Task: estimate the r2SCAN+rVV10 result for La-doped polar orthorhombic Hf0.5Zr0.5O2 (Pca2₁) with La on 6.25% of cation sites and charge-compensating vacancies on 1.56% of O sites ((001) layer biaxially strained by +3%, one Hf15Zr15La2O63 quasirandom cell, no configurational averaging).
Answer: Bader charge of La (average) 2.15 e, Bader charge of Hf (average) 2.73 e, Bader charge of Zr (average) 2.68 e and Bader charge of O (average) -1.36 e